Simulation summary

## cubic Au3Cr (Pm-3m)
RPA@PBEsol results
remark: doubtful: it includes the strain energy of another functional's geometry
energy of formation: 0.02 eV per atom